Mo2WNbS8 (Pmm2)
functional: rev-vdW-DF2
energy of mixing from WMoS4 and NbMoS4 in the Pmma structure: 2.831 meV/atom

CsCl-type AlSc, tungsten-on-scandium substitution, 1/16 substitution
functional: AM05
remark: doubtful: it includes the strain energy of another functional's geometry
substitution energy: 1.90 eV